First-principles data

Task: estimate the RPBE result for a (110) slab of Mo3P in I-42m, no. 121.
Answer: E_ad of N using RPBE -0.27 eV

Task: estimate the RPBE result for a (101) slab of S2Se2Ti3 in C2/m, no. 12.
Answer: E_ad of N using RPBE 0.71 eV

Q: What does RPBE give for the (10-110) surface of Co4Ge in R-3m?
A: The E_ad of N using RPBE is -0.57 eV, the E_ad of O using RPBE is -0.01 eV and the RPBE adsorption energy of N relative to that of O is -0.56 eV.

Task: estimate the RPBE result for a (0001) slab of D019 Co3W in P63/mmc, no. 194.
Answer: E_ad of N using RPBE -0.69 eV

Task: estimate the RPBE result for a (30-1) slab of HN5Nb2Sc2 in C2, no. 5.
Answer: E_ad of N using RPBE 0.46 eV

Q: What does RPBE give for a (001) slab of CaGdTl2 in Amm2, no. 38?
A: The E_ad of N using RPBE is -1.12 eV.